bare W(110) against amorphous Si₃N₄ having 4.3 NH₂ and 4.3 NH sites per nm², initial uptake of tetrakis(tert-butoxo)hafnium with no inhibitor, partial pressure of the precursor: 10 Pa; transition-state theory on optB88-vdW//r2SCAN+rVV10 (no better than guessing on published processes) (remark: r2SCAN+rVV10 missed its lab check on sticking probabilities; first steps on ideal surfaces, not a film's selectivity; one patch of a glass that a learned potential made; the slab has a lower form; this approach missed its lab check on selectivity; uptake on W(110) may be too high); log10 of the uptake rate on W(110) over that on Si3N4 (150 °C): 0.0; log10 of the uptake rate on W(110) over that on Si3N4 (250 °C): 0.3; log10 of the uptake rate on W(110) over that on Si3N4 (350 °C): 1.7